Computed values

compound, symmetry, system, functional, remark, result
CH3 adsorbed on Mo(321), -, -, rev-vdW-DF2, -, ΔZPVE on adsorption 0.1 eV; q_Bader(ads) -0.46 e; Δφ on adsorption at 1.11 nm² per adsorbate -0.16 eV; highest harmonic vibrational frequency of the adsorbate 2970 cm⁻¹
diamond cubic Si, Fd-3m, "In on Si's site next to a vacancy of Si, in its lowest form at each charge", r²SCAN, -, "P_min (q = 0), lowest principal value of the elastic dipole tensor Pij (P > 0 for expansion) -16.5 eV; middle principal value of the elastic dipole tensor Pij at q = 0 (positive = expands the crystal) -5.0 eV; largest eigenvalue of the defect force-dipole tensor at charge 0 (positive when the defect expands the lattice) 0.7 eV"
decomposition of adsorbed CH2C(CH2)NCCH2 to adsorbed CH2C(CH2)N and adsorbed CH2C on Al-terminated θ-CuAl2(001), -, -, optB88-vdW//rev-vdW-DF2, not checked against measurements; the surface itself rearranges, reaction energy with each species adsorbed separately -0.70 eV
clean (11-20) face of GaN, -, "neutral Ge atom on Ga's site, periodic surface cell, 1.14 nm²", RPBE//r²SCAN+rVV10, "r2SCAN+rVV10 missed its lab check; the reference has a trapped carrier, so it depends on that one's depth", segregation energy from the fifth atomic layer to the top atomic layer (negative if favourable) -1.17 eV; segregation energy from the fifth atomic layer to the second atomic layer (negative if favourable) -0.51 eV; relative energy of the impurity in the third vs. the fifth atomic layer (negative if the third is more stable) -0.34 eV; segregation energy from the fifth atomic layer to the fourth atomic layer (negative if favourable) -0.13 eV
gas-phase ion-pair formation e⁻ + GaMe3(AsH3) → GaMe2(AsH3)⁺ + CH3⁻ + e⁻, -, -, PBE0-D3(BJ)//ωB97X-D3(BJ), not checked against measurements, thermodynamic threshold (T = 0 K) 8.46 eV
"CaTiO3 (perovskite, 8 f.u. cell, 1 La in place of Ca, 1 N in place of O)", -, "stress-free P1 cell, most stable ordering found, pseudocubic frame with a ≤ b ≤ c, single-domain state at 0 K, strain held fixed", GGA-PBEsol, "the same calculation in r2SCAN+rVV10 missed its lab check; functionals disagree on how polar it is; the cell is polar, so this may be a frozen ferroelectric's response; r2SCAN+rVV10 overestimates undoped CaTiO3's permittivity", mean static relative permittivity 204; static dielectric constant along a 181; static relative permittivity along the b axis 201; static dielectric constant along c 231
Ti(CH3CH(CH3)OH)(CH3CH(CH3)O)(NH2) adsorbed on N/Ti-terminated TiN(100), -, -, optB88-vdW//rev-vdW-DF2, the same calculation in rev-vdW-DF2 missed its lab check, "E_form (ref. Ti(s), CH4(g), H2O(g), NH3(g), H2(g)) 0.25 eV"
adsorbed WF6 on an unsupported MoS2 monolayer, -, "intact molecule, surface coverage 0.72 nm^-2", rev-vdW-DF2//r²SCAN+rVV10, not checked against measurements, "adsorption energy, defined as E(adsorbate/surface) − E(surface) − E(free adsorbate) -0.23 eV"
AlB2-type MgB2, P6/mmm, -, PBEsol + Boltzmann transport with electron-phonon scattering, the same calculation in r2SCAN missed its lab check on Hall coefficients for a constant mean free path; the phonons aren't converged, "ordinary Hall effect (OHE) coefficient in a weak a-axis magnetic field at 295 K (negative for electrons) -0.397 ×10⁻¹⁰ m³/C; low-field ordinary RH (295 K, H ∥ c) 1.61 ×10⁻¹⁰ m³/C; ordinary Hall coefficient R0 in the weak-field limit at 295 K, averaged over directions (negative for electron-like carriers) 0.272 ×10⁻¹⁰ m³/C; μ_Hall (295 K, e-ph scattering only, from direction-averaged quantities) 4.8 cm² V⁻¹ s⁻¹"
N on O's site in a stack of amorphous SiO2 between TiN(001) electrodes with 1.7 more O per nm², -, "1.9 Å from the outermost atomic plane of the electrode at interface 1, coordinated by 2 Si and 1 Ti, 8.6×10¹³ cm⁻²", r²SCAN, one site in one model, "Bader electrons gained by the electrode from the defect -0.44; shortest bond length of the N atom, to Si 1.64 Å; net atomic charge of N from Bader analysis -2.20 e"
polar orthorhombic (Pca21) ZrO2 with Sr on 3.12% of the cation sites and compensating vacancies on 1.56% of the O sites, -, "Zr31SrO63 SQS (one configuration), (111) film strained biaxially by -1%, collective polarization reversal with role reversal of polar and spacer layers", HSE06 on r²SCAN+rVV10 geometries, not checked against measurements, "transition-state energy for polarization switching, relative to the initial polar state 40.7 meV per formula unit"
amorphous In-Ga-Zn oxide (In:Ga:Zn = 2:1:2), -, "O atom (bonded to 2 In and 1 Zn at 1.87 to 2.11 Å), defect-free, quenched sample 1", r²SCAN, such values missed their lab check; a learned potential made the glass, C_Q (e²qQ/h) of ¹⁷O 4.66 MHz; electric field gradient asymmetry parameter 0.38
amorphous In-Zn oxide (In:Zn = 5:1), -, "In atom (bonded to 5 O; to 6 O without the defect; 2.71 Å from the defect) at an O vacancy holding one H (charge -1; as H on metal; the missing O was bonded to 3 In; nearest metals In at 1.9 Å, In at 2.0 Å, In at 2.4 Å, In at 2.7 Å and Zn at 4.0 Å)", r²SCAN, "such values missed their lab check, which had only other elements; a learned potential made the glass; the structure isn't a minimum in HSE06; it may ionize in a larger cell; metals trap two of the electrons, and in HSE06 such forms are almost never as stable as charge +1", indium-115 quadrupolar coupling C_Q 233 MHz; electric field gradient asymmetry parameter 0.48
LuB12, No. 225, r²SCAN geometry, r²SCAN with spin–orbit coupling + Boltzmann transport with a constant relaxation time, the same calculation in r2SCAN missed its lab check on Hall coefficients for a constant mean free path, "ordinary Hall effect (OHE) coefficient at 295 K (weak field, negative for electrons) -4.45 ×10⁻¹⁰ m³/C"
fluorite-type NbH2, -, r²SCAN geometry, r²SCAN with spin–orbit coupling + Boltzmann transport with a constant relaxation time, the same calculation in r2SCAN missed its lab check on Hall coefficients for a constant mean free path, "ordinary Hall effect (OHE) coefficient at 295 K (weak field, negative for electrons) -1.75 ×10⁻¹⁰ m³/C"
the gas-phase dissociative electron attachment e⁻ + AlCl2(OCH2CF3) → AlCl2 + OCH2CF3⁻, -, -, PBE0-D3(BJ)//ωB97X-D3(BJ), not checked against measurements, thermodynamic threshold (T = 0 K) 2.40 eV
GaN, No. 186, "substitutional H on the N site at a pure-edge threading dislocation (b = a), Burgers vector 1/3⟨11-20⟩, line along [0001], glide plane (1-100), core structure: 5/7 ring, one defect per 10.4 Å of line", HSE06 on r²SCAN geometries, the same calculation in r2SCAN missed its lab check in Si, "binding energy to the dislocation, positive if they attract, Fermi level 51% of the way up the gap, charge 0 at the core and +2 in the bulk 4.33 eV; defect–dislocation binding energy for q = 0, positive for attraction 5.62 eV"
InGaZnO4, P2/m, "Li on Zn's site next to Mg on Zn's site, Ga and Zn ordered in rows, charge -1, atom: Mg with 5 O at 1.96 to 2.15 Å, part of the defect", PBEsol ΔSCF on r²SCAN geometries, "such values missed their lab check, which had only other elements; the frozen core may make Mg's shifts 10 to 20% too large", Mg 2p XPS chemical shift vs. Mg on the Zn site (q = 0) -0.44 eV
formation of 2 boron adatoms from adsorbed B2 on silicon-terminated tetragonal WSi2(112), -, -, harmonic transition-state theory on rev-vdW-DF2, "this method missed its lab check on barriers; the surface itself rearranges; the barrier may be too low, as DFT didn't follow the whole path", log10 k_fwd (s⁻¹) at 200 °C -4.1; log10 k_fwd (s⁻¹) at 300 °C -1.1; log10 k_fwd (s⁻¹) at 400 °C 1.0
α-SnO, No. 129, "Ta at an interstitial site, Δμi = 0 for all elements, relative to the elemental phases", r²SCAN+rVV10 with HSE06 band edges, an unsure finite-size correction; a lower state may be missing; not checked against measurements, formation energy with the Fermi level at midgap 2.03 eV; stable charge state q at midgap EF 1 e
interstitial H near the interface of nitrided SiO2 on 4H-SiC(11-20), -, "5.3 Å into the 4H-SiC from interface 2, bonded to 1 C + 1 Si at charge +1, bonded to 4 Si at charge -1", HISS, one site in one model; a metastable level in HSE06; the same calculation in HSE06 missed its lab check, "Et − Ev (+1/0), 4H-SiC 2.83 eV"
Sn on Ga's site with added H near the interface of amorphous Al2O3 on amorphous InGaZnO4, -, 0.6 Å into the amorphous InGaZnO4 from interface 1, r²SCAN, one site in one model; includes a wider rearrangement of the stack; not checked against measurements, "H binding energy at fixed charge state q = +1 (free-atom reference, positive = bound) 1.91 eV"
amorphous In-Ga-Zn-O (In:Ga:Zn = 3:1:2), -, "In atom (bonded to 5 O; 3.55 Å from the defect) at interstitial H (charge -1; as H on metal; nearest metals Zn at 1.7 Å, In at 2.0 Å, Ga at 2.9 Å, Zn at 2.9 Å and Zn at 3.2 Å)", r²SCAN, "not checked against measurements; a learned potential made the glass; usually not the lowest form at this charge; without the cell's charged background, about 0.2 eV higher per unit of positive charge; with the core hole its sign may differ", initial-state indium 1s core-electron binding energy minus its mean value in the film without defects -0.07 eV; change in the atom's initial-state In 1s binding energy on introducing the defect 0.08 eV
gas-phase dissociation c-C4F8⁻ → c-C4F7 + F⁻, -, parent molecule: octafluorocyclobutane, ωB97M-V//ωB97X-D3(BJ), not checked against measurements, energy change on dissociation at 0 K 2.23 eV